First-principles data

1. MoOBr3/Mo(111) adsorption system: optB88-vdW//rev-vdW-DF2 (remark: the same calculation in rev-vdW-DF2 missed its lab check on binding energies; some starts fell apart, so it may be short-lived) free energy of adsorption with harmonic vibrational contributions at 200 °C and 10 Pa -4.12 eV, free energy of adsorption with harmonic vibrational contributions at 300 °C and 10 Pa -3.82 eV, free energy of adsorption with harmonic vibrational contributions at 400 °C and 10 Pa -3.52 eV
2. CH2CCH2/Ru(10-11) adsorption system: r2SCAN+rVV10//rev-vdW-DF2 (remark: the same calculation in rev-vdW-DF2 missed its lab check on binding energies) free energy of adsorption with harmonic vibrational contributions at 200 °C and 10 Pa -2.01 eV, free energy of adsorption with harmonic vibrational contributions at 300 °C and 10 Pa -1.73 eV, free energy of adsorption with harmonic vibrational contributions at 400 °C and 10 Pa -1.46 eV
3. SiI3OH adsorbate on the Si termination of hexagonal MoSi2(10-11): optB88-vdW//rev-vdW-DF2 (remark: the same calculation in rev-vdW-DF2 missed its lab check on binding energies) free energy of adsorption with harmonic vibrational contributions at 200 °C and 10 Pa 0.50 eV, free energy of adsorption with harmonic vibrational contributions at 300 °C and 10 Pa 0.78 eV, free energy of adsorption with harmonic vibrational contributions at 400 °C and 10 Pa 1.07 eV